Calculated properties

## cubic perovskite CaPdH$_{3}$
r2SCAN meta-GGA results
shortest Pd–H distance: 1.85 Å
shortest Ca–H distance: 2.62 Å